First-principles data

GGA-PBEsol predicts that the ordered AlP0.25As0.75 (11-20) surface (P3m1, no. 156) (6.0 Å film) has a VBM depth below vacuum of 5.52 eV.
MS1 gives a sheet of GeP (R-3m) (1 layer) a VBM depth below vacuum of 6.00 eV.